Simulation summary

Compound	Symmetry	Method	Lowest optical-branch frequency at the BZ center (negative for an imaginary mode) [cm^-1]
CsHSe	P2_1/m	SG4	17.52
HfAuNiCu	Pmmm	GGA-PBEsol	47.93
Pd3Ag2AuO6	P2/m	HSE	77.34
La3AlS6	P3m1	GGA-PBEsol	-52.69